Simulation summary

- MgV5Ru6(001) [Immm, no. 71], 12.6 Å film: HSE06 work function Φ 4.97 eV
- IrCo4(101) [I4/mmm, no. 139], 7.6 Å film: r²SCAN calculated band gap E_g 0.00 eV
- ordered Pb2SnSe0.5Te2.5 [P3m1, no. 156], tin-site indium (next to 3 Se and 3 Te), 1 in 6: SOGGA (remark: doubtful: the moment doesn't fit the electron count, so bands are partly filled on this k-mesh) total spin magnetic moment of the cell 0.777 μB, largest atomic spin magnetic moment 0.128 μB
- Sc2PtPd [P4/mmm, no. 123], neutral antisite palladium on the platinum sublattice, 32-atom cell, from the pure elements: r²SCAN-L (remark: doubtful: it includes the strain energy of another functional's geometry) ΔE_f 0.79 eV
- ScBiSb2Se6 [Cm]: r²SCAN+D3(BJ) average volume per atom 27.0 Å^3/atom
- Sn6Te2Se3 [C2, no. 5]: PET-OMAD-S (machine-learned potential) elastic Debye temperature θ_D 163.4 K
- ZrTe [P-6m2], Se substituting for Te, 1 in 18: r²SCAN lattice parameter a 3.793 Å, unit cell dimension c 3.859 Å, ⟨d_NN⟩ (dopant site, 6-fold coordination) 2.843 Å, per-atom volume change ΔV/V_0 -0.897 %
- BaMgAg [Pnma], Pb substituting for Mg, 1 in 8: MS0 density of electronic states g(E) within roughly 0.4 eV on either side of the Fermi level 0.608 states/eV per atom
- SrIrGe3 [I4mm, no. 107]: SG4 calculated band gap E_g 0.00 eV
- CrTiHfN3 [P3m1, no. 156], neutral vacant hafnium site, 24-atom cell: LAK (remark: not the ground state; doubtful) total spin magnetic moment of the cell 7.307 μB
- In5AlAsP3Sb2 [Pm, no. 6]: SG4 formation energy -0.10 eV atom⁻¹
- Be4CdTe5 [I-4m2, no. 119]: PBEsol elastic Debye temperature θ_D 276.5 K
- NbNi(110) [P4/mmm, no. 123], 13.4 Å film: LDA (remark: doubtful: it includes the strain energy of another functional's geometry) specific surface energy 2.66 J/m²
- ZrNi2Si2 [I4/mmm], Pd substituting for Ni, 1 in 10: r²SCAN lattice parameter a 3.769 Å, unit cell dimension c 9.708 Å, ⟨d_NN⟩ (dopant site, 4-fold coordination) 2.351 Å, per-atom volume change ΔV/V_0 1.710 %
- Mo2Ga2C [P63/mmc]: r²SCAN formation energy -0.17 eV atom⁻¹
- Ba2RuAlO6 [R-3m], neutral Al vacancy (site 1 of 2), 40-atom cell: PBEsol+DMFT (remark: not the ground state) maximum dynamically screened moment of a d shell in the paramagnetic state 2.292 μB, highest instantaneous on-site magnetic moment of the d electrons 2.627 μB
- V3Mo2Cr4(10-10) [P-3m1, no. 164], 10.8 Å film: r²SCAN density of electronic states g(E) within roughly 0.2 eV on either side of the Fermi level 0.789 states/eV per atom
- MoCo3Si5 [I-4m2, no. 119], cobalt-site nickel (next to 8 Si), 1 in 12: r²SCAN lattice parameter a 3.805 Å, unit cell dimension c 16.32 Å, ⟨d_NN⟩ (dopant site, 8-fold coordination) 2.341 Å, per-atom volume change ΔV/V_0 0.144 %
- InGa4AlSb6 [P2, no. 3], antimony-site phosphorus (next to 1 Al, 2 Ga and 1 In), 1 in 24: r²SCAN+SOC (remark: doubtful: it includes the strain energy of another functional's geometry) substitutional energy -0.29 eV
- W7Co6 [R-3m, no. 166]: HSE06 (remark: doubtful: it includes the strain energy of another functional's geometry) formation energy 0.37 eV atom⁻¹
- Ta5Mo(010) [Cmmm, no. 65], 20.8 Å film: r²SCAN work function Φ 4.87 eV
- β-Mg2SiO4, silicon-site carbon, 1 in 8: MACE-MPA-0 (machine-learned potential) substitutional energy 5.81 eV
- Pd2AgSn(110) [Fm-3m, no. 225], 9.0 Å film: PBEsol density of electronic states g(E) within roughly 0.2 eV on either side of the Fermi level 0.444 states/eV per atom
- ordered Hf4.5Zr6.5TaN12 [P31m, no. 157], close pair: PBEsol (remark: doubtful) pair binding energy (negative = bound) 0.084 eV